Simulation summary

Compound, Space group, System, Functional, Remark, ΔE_sub [eV]
VMoO5, P4/n, "substitutional lanthanum impurity at the molybdenum site, 1 in 4", GGA-PBEsol, -, -2.96
GaAlNSb, Cc, "substitutional carbon impurity at the nitrogen site, 1 in 8", DFT-LDA, doubtful: it includes the strain energy of another functional's geometry, 2.93
Rb2SiS3, C2/m, "Sr substituting for Rb (5-fold site), 1 in 12", GGA-PBEsol, -, 0.21
delafossite CuInO2, R-3m, "substitutional arsenic impurity at the oxygen site, 1 in 14", GGA-PBEsol, -, 5.09